- AsPPt (P2₁3): r²SCAN volume per atom 17 Å³/atom